Simulation summary

Within OFR2, AgSbSn (Amm2) is found to have a density of states within about 0.2 eV of the Fermi level of 0.379 states/eV per atom and a mean Fermi velocity of 9.587 10⁵ m/s. Within optB88-vdW, SnGe3 (R3m) (+1% biaxial strain in the (0001) plane) is found to have a density of states within about 0.2 eV of the Fermi level of 0.094 states/eV per atom, an energy relative to the unstrained cell of 2.053 meV/atom and a mean in-plane stress, positive in tension of 1.083 GPa.